First-principles data

CHCHCCH* on Ru(10-11) / rev-vdW-DF2 / shortest adsorbate-to-substrate C–Ru bond distance: 2.02 Å / maximum C-H bond length within the adsorbate: 1.13 Å / C–C bond length in the adsorbate: 1.43 Å
hafnon (HfSiO4), B atom occupying a Si lattice site (B_Si), lowest-energy configuration for each charge state / HSE06 (remark: not checked against measurements) / shift of the defect formation energy on -1.5% hydrostatic volume change, q = -1, Fermi level pinned at the valence band maximum: -144 meV / shift of the defect formation energy on +1.5% hydrostatic volume change, q = -1, Fermi level pinned at the valence band maximum: 131 meV / change in defect formation energy at -2% biaxial strain in the (001) plane for charge state -1, with the Fermi level at the VBM: -210 meV / change in defect formation energy at +2% biaxial strain in the (001) plane for charge state -1, with the Fermi level at the VBM: 111 meV / change in defect formation energy at -1% strain under uniaxial stress along [100] for charge state -1, most favorable orientation, Fermi level at the VBM: -44 meV / change in defect formation energy at +1% strain under uniaxial stress along [100] for charge state -1, most favorable orientation, Fermi level at the VBM: 33 meV